gaseous Ru(allyl)(CO)3 (name: (allyl)tricarbonylruthenium) was studied in binary-encounter-Bethe (BEB) theory on G0W0 levels//ωB97X-D3(BJ) (remark: not checked against measurements), where its total electron-impact ionization cross section at 50 eV equals 21.3 Å², its total electron-impact ionization cross section at 70 eV equals 23.0 Å², its total electron-impact ionization cross section at 100 eV equals 22.9 Å², its total electron-impact ionization cross section at 200 eV equals 18.8 Å², its total electron-impact ionization cross section at 500 eV equals 11.4 Å² and its total electron-impact ionization cross section at 1000 eV equals 6.98 Å².